Calculated properties

compound	symmetry	case	method	result
Y3GeS2	P-3m1, #164	-	PET-OMAD-S (machine-learned potential)	mean atomic volume 22 Å^3/atom
AlMgSr	P4/nmm, #129	-	r²SCAN	heat of formation -0.2 eV per atom
Ta3S2	I4/mmm, #139	-	HSE12s	N(E) within ~0.2 eV of EF 0.370 states/eV per atom
Sr2Ba2P2O	I4/mmm, #139	ε_biax = +2% in the (001) plane	SevenNet-0+D3(BJ) (machine-learned potential)	mean atomic volume 29 Å^3/atom